We ran GGA-PBEsol on TiSiN2O in Cc ((010) in-plane biaxial strain of +1.2%) and found that its calculated band gap is 2.45 eV.